DFT results

At the TASK level, PtPd3Ge2Si2 (space group Amm2) shows a density of states within about 0.2 eV of the Fermi level of 0.203 states/eV per atom.